Simulation summary

compound; space group; system; theory; remark; result
lead selenide; Fm3̄m; decohesion between adjacent (110) planes, 6.18 Å × 8.74 Å simulation cell, separated along a stepped cut; r²SCAN; not checked against measurements; work of cleavage into two relaxed surfaces with the energetically most favourable structure found at the r2SCAN level 0.645 J/m2
rhodium silicide; P2₁3; decohesion between adjacent (110) planes, B20-type structure, d = 0.44 Å across the cleaved interlayer, both faces ending in Si; PBEsol on rescaled r2SCAN geometries; not checked against measurements; "Griffith work of fracture after relaxation in a 1×1 in-plane cell (both fracture surfaces together) 3.69 J/m2; unrelaxed work of separation (both surfaces combined) 4.05 J/m2; maximum traction under rigid separation (estimated at the r2SCAN peak-traction opening) 31.3 GPa"
Cu₃Pt; Pm3̄m; decohesion between adjacent (100) planes, L1₂ structure, asymmetric cut across a 1.84 Å interlayer gap, Cu and Pt outermost on one side, only Cu on the other; RPBE on rescaled r2SCAN geometries; not checked against measurements; "Griffith work of fracture after relaxation in a 1×1 in-plane cell (both fracture surfaces together) 2.81 J/m2; unrelaxed work of separation (both surfaces combined) 2.84 J/m2; maximum traction under rigid separation (estimated at the r2SCAN peak-traction opening) 20.7 GPa"
lithium niobate; R3c; decohesion between adjacent (101̄1) planes, LiNbO₃ structure type, stepped cleavage, lateral supercell 5.50 by 9.11 Å with 94° between its edges; r2SCAN+rVV10 on r2SCAN geometries; "not checked against measurements; may depend on the slab's thickness; the slab may have begun to change phase, so it may depend on the thickness"; work of cleavage into two relaxed surfaces with the energetically most favourable structure found at the r2SCAN level 2.60 J/m2
Cd; P63/mmc; cleavage on the (10-10) plane, cut between atomic planes 1.71 Å apart, reconstructed in a cell of 2.96 × 11.61 Å; r²SCAN; "not checked against measurements; may depend on the slab's thickness"; work of cleavage into two relaxed surfaces with the energetically most favourable structure found at the r2SCAN level 1.147 J/m2
iridium; Fm3̄m; cleavage along a (111) plane doped with W at Ir sites, W areal density 3.91 nm⁻², i.e. 1 per 4 in-plane primitive cells, uncharged cell, interlayer spacing 2.22 Å at the cut; r2SCAN+rVV10 on r2SCAN geometries; not checked against measurements; relaxed cleavage energy (sum over both faces) 6.16 J/m2
Mo; Im-3m; cleavage through a sheet of Zr on Mo sites in the (100) plane, 2.52 Zr per nm² or 1 per 4 primitive cells of the plane, neutral cell, cut between atomic planes 1.58 Å apart; PBEsol on rescaled r2SCAN geometries; "not checked against measurements; may be of another magnetic state"; relaxed cleavage energy (sum over both faces) 6.61 J/m2
niobium trialuminide; I4/mmm; decohesion between adjacent (101) planes, D0_22, non-planar stepped separation, surface cell a = 5.07 Å, b = 7.42 Å, γ = 73°; r²SCAN; "not checked against measurements; r2SCAN probably overstates the clean faces' magnetism"; work of cleavage into two relaxed surfaces with the energetically most favourable structure found at the r2SCAN level 4.18 J/m2
iron monoaluminide; Pm3̄m; decohesion between adjacent (211) planes, cleavage plane bisecting an atomic layer, Al and Fe terminations on the two sides; r2SCAN+rVV10 on r2SCAN geometries; not checked against measurements; Griffith work of fracture after relaxation in a 1×1 in-plane cell (both fracture surfaces together) 5.77 J/m2
beryllium telluride; F4̄3m; decohesion between adjacent (111) planes, stepped fracture surface, in-plane cell vectors of 8.01 and 8.01 Å at 60° to each other; r2SCAN+rVV10 on r2SCAN geometries; "not checked against measurements; may depend on the slab's thickness"; work of cleavage into two relaxed surfaces with the energetically most favourable structure found at the r2SCAN level 1.501 J/m2
ruthenium; P6₃/mmc; cleavage along a (0001) plane doped with Al at Ru sites, Γ_Al = 15.79 nm⁻² (1 per primitive 2D cell), cell charge q = 0, cleaved between atomic planes spaced by 2.13 Å; RPBE on rescaled r2SCAN geometries; not checked against measurements; relaxed cleavage energy (sum over both faces) 4.36 J/m2
osmium; P6₃/mmc; decohesion between adjacent (101̄0) planes, cut across the 1.58 Å interlayer gap; PBEsol on rescaled r2SCAN geometries; "not checked against measurements; may be of another magnetic state"; "Griffith work of fracture after relaxation in a 1×1 in-plane cell (both fracture surfaces together) 7.73 J/m2; unrelaxed work of separation (both surfaces combined) 8.00 J/m2; maximum traction under rigid separation (estimated at the r2SCAN peak-traction opening) 57.4 GPa"
Cu; Fm-3m; cleavage through a sheet of Si on Cu sites in the (100) plane, 3.92 Si per nm² or 1 per 4 primitive cells of the plane, neutral cell, cut between atomic planes 1.79 Å apart; r²SCAN; not checked against measurements; relaxed cleavage energy (sum over both faces) 3.30 J/m2
tungsten disulfide; P6₃/mmc; decohesion between adjacent (0001) planes, 2H stacking, split between two sulfur planes initially separated by 3.12 Å; rev-vdW-DF2 on rescaled r2SCAN+rVV10 geometries; not checked against measurements; "Griffith work of fracture after relaxation in a 1×1 in-plane cell (both fracture surfaces together) 0.374 J/m2; unrelaxed work of separation (both surfaces combined) 0.374 J/m2; maximum cohesive stress σ_max for rigid separation, estimated at the r2SCAN+rVV10 peak position 1.85 GPa"